Computed values

Al₂MgSe₂S₂ (R3̄m); r²SCAN+rVV10 (remark: without LO-TO splitting); highest zone-center phonon 584 cm-1
Ca₅Si₂N₆ (C2/m); DFT-r2SCAN (remark: without LO-TO splitting); highest zone-center phonon 846 cm-1
manganese(II) dicyanamide (Pnnm); DFT-r2SCAN (remark: without LO-TO splitting); highest zone-center phonon 2325 cm-1
V₂SrO₅ (Pmmn); r²SCAN+U (remark: without LO-TO splitting); highest zone-center phonon 946 cm-1